Simulation summary

tetragonal CaHfIr (P4/nmm), Ti dopant on a Hf site (TiHf), substituted fraction x = 1/8; r²SCAN+SOC; average DOS within approximately ±0.4 eV of the Fermi level: 0.846 states/eV per atom
orthorhombic SrMgPtGa2 (Imm2); HSE03; average DOS within approximately ±0.2 eV of the Fermi level: 0.477 states/eV per atom
monoclinic Cd3In2GeO8 (Cm), neutral Li at an interstitial site (Li(i)), cell size N_atoms = 28; TASK; calculated largest eigenvalue gap in the neighborhood of the Fermi level: 1.588 eV; calculated ε(lowest unoccupied) − ε(highest occupied): 0.000 eV
TiS2 (I41/amd), Mo substituting for Ti, 1 in 8; r2SCAN (remark: doubtful); energy of substitution: 2.84 eV
NaAgN2O4 (Fdd2), neutral O vacancy (3-fold site), 32-atom cell, from the pure elements; mBEEF (remark: doubtful: it includes the strain energy of another functional's geometry); formation enthalpy: 2.34 eV
monoclinic Hf3GeO8 (P2/m), neutral Hf vacancy (VHf) (site 2 of 2), cell size N_atoms = 24; PBEsol (remark: doubtful: the moment doesn't fit the electron count, so bands are partly filled on this k-mesh); net μ_spin per cell: 3.871 μ_B; maximum site-projected spin moment: 0.684 μ_B
monoclinic Na2UO3 (C2/m), (010) surface plane, 10.2 Å thick film; r2SCAN; magnetic moment: 0.33 μ_B/atom
orthorhombic RuPdGaAl (Pmmm); HLE17; average DOS within approximately ±0.4 eV of the Fermi level: 0.328 states/eV per atom
tetragonal Mg4CuZn (I422); PET-MAD-S 1.6 (machine-learned potential) (remark: without LO-TO splitting); ω_max(Γ): 270 cm⁻¹
tetragonal WMo5Al2 (P-4m2), neutral Mo vacancy (VMo) (site 1 of 2), 32-atom simulation cell, with respect to the elemental phases; MS0 (remark: doubtful: it includes the strain energy of another functional's geometry); formation enthalpy: 3.71 eV
monoclinic TlHfS2F (P2_1/m), (010) surface plane, 3.6 Å thick film; HSE12; electron affinity χ: 3.52 eV
Ta4Rh5 (I4/mmm); PET-OMat-S (machine-learned potential) (remark: doubtful: the cell is unstable against strain in DFT); elastic tensor component C44: 132.9 GPa; Voigt-Reuss-Hill Poisson ratio ν_VRH: 0.339; longitudinal wave velocity of the polycrystalline aggregate: 4.852 km/s; polycrystalline transverse sound velocity: 2.393 km/s; Debye temperature from elastic constants: 318.8 K
trigonal Al4AsSb3 (P3m1); EV93; harmonic mean of the directional hole effective masses: 0.257 mₑ
tetragonal VPt6Pd (P4/mmm); r2SCAN; average DOS within approximately ±0.4 eV of the Fermi level: 1.011 states/eV per atom
Nb8Fe2PdSb4 (C2), Ti substituting for Nb, 1 in 16; PBEsol; energy of substitution: -0.46 eV
hexagonal Sc4GaC2Sb (P-6m2), (11-20) surface plane, 6.6 Å thick film; r2SCAN (remark: doubtful); workfunction: 2.88 eV
hexagonal SrNi3Al2 (P6/mmm), Ge dopant on an Al site (GeAl), substituted fraction x = 1/12; r2SCAN; energy of substitution: -0.09 eV
tetragonal Cu2ZnGaTe4 (I-42m), Co dopant on a Cu site (CoCu), substituted fraction x = 1/8; HSE06 (remark: doubtful: the k-mesh, or the interpolation on it, may be too coarse); net μ_spin per cell: 2.131 μ_B
cubic AuInSn (F-43m); r²SCAN+D3(BJ) (remark: doubtful); average DOS within approximately ±0.4 eV of the Fermi level: 0.287 states/eV per atom
orthorhombic BaSrSi (Pnma), (100) surface plane, 4.2 Å thick film; HSE06; calculated band gap: 0.47 eV
rhombohedral Ta7Nb7V7C13P (R3); r2SCAN; cell parameter a: 8.269 Å; c-axis length: 21.71 Å
cubic SiC2N4 (Pn-3m), Mo dopant on a Si site (MoSi), substituted fraction x = 1/8; HISS; calculated ε(lowest unoccupied) − ε(highest occupied): 3.058 eV; net μ_spin per cell: 2 μ_B; maximum site-projected spin moment: 1.037 μ_B
RuO2 (P42/mnm); r2SCAN; average DOS within approximately ±0.4 eV of the Fermi level: 0.615 states/eV per atom
Sc2Ga3AlN6 (P2/m); HSE06; calculated largest eigenvalue gap in the neighborhood of the Fermi level: 1.639 eV; calculated ε(lowest unoccupied) − ε(highest occupied): 1.639 eV